HSE06 run on regular Si-Si bond with added H and OH near the interface of Si4O5N2 on Si(001), 1.0 angstroms inside the silicon from interface 1 (remark: one site in one model; a lower structure may be missing; not checked against measurements) finished: binding energy (positive if bound) relative to a free H atom and a free OH radical (charge 0 before and after) = 5.80 eV, binding energy (positive if bound) relative to a free H atom and a free OH radical (Fermi level at the VBM of Si) = 5.80 eV, binding energy (positive if bound) relative to a free H atom and a free OH radical (Fermi level at mid-gap of Si) = 5.80 eV, binding energy (positive if bound) relative to a free H atom and a free OH radical (Fermi level at the CBM of Si) = 5.80 eV
HISS run on regular C-C bond with added H and OH near the interface of SiO2 on the polar faces of 4H-SiC (model 4), 1.1 Å from the SiO2/4H-SiC(0001) Si-face interface (interface 1), on the 4H-SiC side (remark: one site in one model; a lower structure may be missing; not checked against measurements) finished: binding energy (positive if bound) relative to a free H atom and a free OH radical (charge 0 before and after) = 3.21 eV